Calculated properties

YHfN2 (space group R-3m) by r²SCAN+rVV10, for its lowest face -> E_surf 1.68 J m-2, workfunction ϕ 1.69 eV
LuAu2In (space group Fm-3m), neutral Au vacancy by r2SCAN -> change in net magnetic moment per vacancy 0.00 μ_B